Formula & Case & Theory & Remark & Result \\
\hline
hydroxylated α-cristobalite SiO$_{2}$(101) (4.9 OH/nm², single silanols) & etch step (*O)SiF3 + HCl(g) → *OH + SiClF3(g) (HCl breaking the last Si-O back bond), 1.63 nm² cell & HSE06-D3(BJ)//r2SCAN+rVV10 with a CCSD(T) cluster correction & r2SCAN+rVV10 missed its lab check on barriers & activation energy from the adsorbed state 1.42 eV; ΔE‡ measured from the separated reactants 1.02 eV; backward activation energy E$_{a}$,b (adsorbed products as reference) 0.71 eV \\
Si(111), with one H on each top Si atom & etch step (*Si)GeH2Cl → *SiCl + GeH2(g) (GeH2 leaving), 1.15 nm² cell & ωB97M-V//r2SCAN+rVV10 with a CCSD(T) cluster correction & r2SCAN+rVV10 missed its lab check on barriers; the products lie above the transition state; the saddle covers only part of the step & activation energy barrier 1.87 eV; overall activation energy with desorption included, taken as the largest climb from any state to a later one 1.87 eV \\